First-principles data

1. Mn substituting for Al at the Σ9 (221)[1-10] symmetric tilt grain boundary in CsCl-type RuAl, one solute atom per 0.80 nm²: r²SCAN (remark: not checked against measurements) segregation energy from a substitutional site in bulk RuAl (negative if bound) (most stable site) -0.03 eV
2. alpha-Al2O3 (space group R-3c, rhombohedral), Y-for-Al substitution adjacent to a Ca-for-Al substitution, lowest formation energy configuration for each q: DD-r2SCAN (remark: not checked against measurements) relaxation volume (charge -1, Fermi level at the valence band top) 24.6 Å³, relaxation volume (charge -1, Fermi level at the conduction band bottom) 16.6 Å³, slope of the formation energy with tensile biaxial strain in the (001) plane (charge -1, Fermi level at the valence band top) -964 meV/%, slope of the formation energy with tensile strain under uniaxial stress along [100] (charge -1, Fermi level at the valence band top, minimum over orientations) -359 meV/%, slope of the formation energy with tensile strain under uniaxial stress along [100] (charge -1, Fermi level at the valence band top, maximum over orientations) -323 meV/%
3. reaction Ru(cymene)(chd)* → Ru(cymene)* + chd* on Ru(10-15) precovered with 5.9 O per nm², 1.69 nm² cell, chd: 1,3-cyclohexadiene, cymene: p-cymene: harmonic transition-state theory on optB88-vdW//rev-vdW-DF2 (remark: the same calculation in rev-vdW-DF2 missed its lab check on clean surfaces' barriers; the layer rearranges into a higher form than its reference, and a lower one may exist; an adsorbate's ring lies on the surface, and has nearly left its metal; an adsorbed state may be short-lived; it may split as it lands; the barrier may be far too high, as the path may not begin at the reactant's lowest pose; the search may have missed a lower arrangement of the layer; may be too fast, as any rise to the separated fragments isn't counted) log10 of the forward rate constant in s⁻¹ (200 °C) 7.5, log10 of the forward rate constant in s⁻¹ (300 °C) 8.6, log10 of the forward rate constant in s⁻¹ (400 °C) 9.3
4. aqueous-phase [Rh(C6H5N3)(OH)(H2O)4]2+, octahedral, singlet, ligand bound by 1 ring N, protonated at ring N; ligand, in any protonation state: benzotriazole: ωB97M-V/SMD//B3LYP-D4 with no outer waters HOMO energy -9.381 eV, LUMO energy (may be a diffuse state) -0.062 eV, continuum solvation energy -847.2 kJ/mol, dipole moment (about the center of mass) 10.01 D
5. bare Al(111) slab, N atom (bonded to 2 C and Zr, and to Al of the surface; one of 2 alike) of intact adsorbed ZrCp(NMe2)3, adsorbate coverage of 0.91 per nm²: r2SCAN+rVV10 (remark: partly dissociated, with a bond stretched by over 18%) bond length N-C 1.47 Å, bond length N-Zr 2.54 Å, bond length N-Al (to the surface) 1.97 Å, height above the adsorbate-free surface's top heavy atom 2.6 Å
6. Ge-I, Ge vacancy adjacent to As at a substitutional site, at the measured lattice, charge -2, spin 1/2, about Cs symmetry, nucleus: As with 3 Ge at 2.47 to 2.48 Å, part of the defect, 3.52 Å from the atom with the most spin: r2SCAN on HSE06 geometries (remark: probably depends on the cell's size; sensitive to the k-mesh) quadrupole coupling eQVzz/h of ⁷⁵As -85.6 MHz, net spin on the atom (in its Voronoi cell) 0.005 electrons
7. wurtzite AlN, Ag-for-Al substitution, charge 0, spin 1, about C1 symmetry, nucleus: N with 3 Al at 1.88 Å and 1 Ag at 2.17 Å, 3.42 Å from the atom with the most spin: HSE06 net p spin on the atom (in its PAW sphere) 0.291 electrons
8. zinc-blende ZnSe (space group F-43m, cubic), Se-site vacancy, N↑ − N↓ equivalent to 1 μB at q = +1 and 0 μB at q = 0: r2SCAN + one-dimensional multiphonon theory with HSE06 coupling (remark: one charge is never the lowest (negative U); one vibration describes it poorly; from an extrapolated curve; other routes probably dominate; such values missed their lab check badly, and real capture can be far faster) direct multiphonon capture cross-section at 300 K (hole capture at charge 0) 3.6e-17 cm²
9. hydroxylated α-cristobalite SiO2(101) (single silanols, 4.9 OH/nm²), band of the Si-O stretch of OH bonded to Hf and Si (one mode per cell) at the reacting site before the step O-HfCl3* + tBuOH → O-HfCl2(OtBu)* + HCl (earlier: HfCl4 binds at O-H and loses Cl as HCl), 1.6 nm² surface cell: rev-vdW-DF2 (remark: not checked against measurements; less sure, as it couples to atoms that were held) infrared intensity (per cell, field normal to the surface) 40 km/mol
10. O absorbed interstitially just beneath the Ti5Si3(0001) surface with Si/Ti termination, 2.1 O atoms/nm², lowest-energy site 2.15–4.3 Å below the surface: r2SCAN+rVV10 on rescaled rev-vdW-DF2 geometries (remark: the same calculation in rev-vdW-DF2 missed its lab check on pure metals; the slab may have a lower magnetic state) absorption energy (O taken from gaseous H2O minus H2, negative if exothermic) -3.67 eV, energy relative to O on the surface -0.38 eV
11. gaseous B(NH2)(NHtBu)2, name: aminobis(tert-butylamino)borane: binary-encounter-Bethe (BEB) theory on G0W0 levels//ωB97X-D3(BJ) (remark: not checked against measurements) total electron-impact ionization cross section at 70 eV 33.6 Å², total electron-impact ionization cross section at 100 eV 32.7 Å², total electron-impact ionization cross section at 200 eV 25.8 Å², total electron-impact ionization cross section at 500 eV 15.1 Å², total electron-impact ionization cross section at 1000 eV 9.12 Å²
12. ferroelectric orthorhombic HfO2, Y-for-Hf substitution adjacent to a F-for-O substitution, charge -1, spin 1/2, on the O site with 3 Hf at a mean 2.10 Å, about C1 symmetry, nucleus: Y with 7 O at 2.14 to 2.91 Å and 1 F at 2.36 Å, part of the defect, 3.88 Å from the atom with the most spin: r2SCAN on HSE06 geometries (remark: this charge is never the stable one; the electron may be partly the host's own) net spin on the atom (in its Voronoi cell) 0.002 electrons
13. ordered Hf0.5Zr0.5O2 (space group Pc, monoclinic), Ta-for-Hf substitution adjacent to a F-for-O substitution, ordered phase of the alloy, minimum-energy defect configuration at each q: r²SCAN (remark: the pair may not be bound; not checked against measurements) relaxation volume (charge +1, Fermi level at the valence band top) -1.0 Å³, relaxation volume (charge +1, Fermi level at the conduction band bottom) 1.1 Å³
14. adsorbate-free β-phase Ga2O3(010), ordered monolayer of the phosphonic acid C12H27O3P (R-PO(OH)2 → RPO3H* + H*, R = dodecyl, H* on a surface anion), 4.37 × 10¹⁴ molecules/cm², 3 per cell: rev-vdW-DF2 (remark: protons moved, so the layer isn't quite the equation's product) number of gauche bonds in the tails 0 per cell, mean number of bonds to the surface 1.33 per molecule, mean bond length from the molecule's O to the surface's Ga 1.88 Å
15. adsorbate-free Ni(111) surface, ordered monolayer of the carboxylic acid C3H6O2 (R-COOH → RCOO* + ½ H2, R = ethyl), 5.5 × 10¹⁴ molecules/cm², 2 per cell: optB88-vdW on rev-vdW-DF2 geometries (remark: not checked against measurements; uncertain by about 0.2 μB) change in the ferromagnetic slab's spin moment on coating 0.2 μB per molecule
16. tetragonal Nb4N3 (space group I4/mmm, tetragonal), Ni-for-Nb substitution, most favorable crystallographically distinct site, rich conditions limited only by the pure elements or spontaneous vacancies, no other intermetallics or compounds included: r²SCAN (remark: not checked against measurements) solution energy (Nb-rich, Ni from bulk Ni) 2.26 eV, solution energy (N-rich, Ni from bulk Ni) 0.63 eV